Computed values

Formula, Space group, Theory, Result
Eu3Ag2In9, "Immm, No. 71", r2SCAN meta-GGA, ΔH_f -0.45 eV atom⁻¹
Co8Pt, "I4/mmm, No. 139", r2SCAN meta-GGA, ΔH_f -0.02 eV atom⁻¹
MoON, "Pmn21, No. 31", r2SCAN meta-GGA, ΔH_f -1.09 eV atom⁻¹
Si3O6S, "Cm, No. 8", HSE06 hybrid DFT, theoretical bandgap energy 1.79 eV